Computed values

PBEsol+D3(BJ) run on B1 SrSe finished: E_form = -2.1 eV per atom [experimental value: formation enthalpy = -385.8 kJ/mol (298 K)]